Simulation summary

MACE-MPA-0 (machine-learned potential) gives MgInAlO4 (space group R3m) a G_VRH of 66.61 GPa, a Hill Young's modulus EH of 174.6 GPa, a stiffness matrix element C11 of 236.2 GPa, a stiffness matrix element C12 of 119.5 GPa, a stiffness matrix element C13 of 104.1 GPa and a stiffness matrix element C33 of 257.4 GPa.
PET-MAD-S 1.6 (machine-learned potential) predicts that Ti₃VWSi₃ (space group P6₃22, no. 182) has a G_VRH of 105.5 GPa, a Hill Young's modulus EH of 260.8 GPa, a frequency of the highest optical mode at Γ in the computed cell of 441.9 cm⁻¹, a ΔH_mix relative to Ti₃V₂Si₃ (P63/mcm) and Ti₃W₂Si₃ (P63/mcm) of -12.12 meV/atom, a Hill-averaged Poisson ratio of 0.236 and a longitudinal sound velocity vl (polycrystalline) of 6.829 km s⁻¹.
PET-MAD-S 1.6 (machine-learned potential) predicts that HfZrTiN₃ (space group Imm2, no. 44) has a G_VRH of 136.3 GPa, a Hill Young's modulus EH of 340.0 GPa, a Hill-averaged Poisson ratio of 0.247, a longitudinal sound velocity vl (polycrystalline) of 6.753 km s⁻¹, a transverse acoustic velocity vT in polycrystalline form of 3.914 km s⁻¹ and a θD^el of 578.3 K.
PET-OMAD-S (machine-learned potential) predicts that Li₄Zn₄As₃P (space group P4̄3m, no. 215) has a G_VRH of 44.05 GPa, a Hill Young's modulus EH of 106.5 GPa, a frequency of the highest optical mode at Γ in the computed cell of 380.4 cm⁻¹, a ΔH_mix relative to LiZnAs (F4̄3m) and LiZnP (F4̄3m) of 3.407 meV/atom, a Hill-averaged Poisson ratio of 0.209 and a longitudinal sound velocity vl (polycrystalline) of 5.117 km s⁻¹.
PET-OMAD-S (machine-learned potential) gives TaNbN2 (space group P-3m1) a G_VRH of 192.2 GPa, a Hill Young's modulus EH of 476.4 GPa, a stiffness matrix element C11 of 507.2 GPa, a stiffness matrix element C12 of 190.6 GPa, a stiffness matrix element C13 of 164.7 GPa and a stiffness matrix element C33 of 711.3 GPa.
r2SCAN+rVV10 predicts that c-ZrO₂ has a G_VRH of 117.6 GPa, a Hill Young's modulus EH of 306.9 GPa, a Hill-averaged Poisson ratio of 0.304, a longitudinal sound velocity vl (polycrystalline) of 8.194 km s⁻¹, a transverse acoustic velocity vT in polycrystalline form of 4.344 km s⁻¹ and a θD^el of 651.1 K. Experiment gives it a Young's modulus of 200 GPa (cubic, ceramic, 293 K) and a Poisson's ratio of 0.31 (cubic, 298 K). Experiment gives ZrO2 (baddeleyite, P21/c) a shear modulus of 97 GPa. Experiment gives ZrO2 (phase not stated) a longitudinal speed of sound of 7020 m/s (ceramic, sample density 5.70 g/cm3) and a transverse speed of sound of 3660 m/s (ceramic, sample density 5.70 g/cm3).
PBE+D3(BJ) gives ZrPtS₂Se₂ (space group Pm, no. 6) a G_VRH of 26.27 GPa, a Hill Young's modulus EH of 65.55 GPa and a Hill-averaged Poisson ratio of 0.247.
SevenNet-l3i5 (machine-learned potential) gives Sn₂Ge₄Se₃Te₃ (space group Cm, no. 8) a G_VRH of 13.47 GPa and a Hill Young's modulus EH of 35.33 GPa.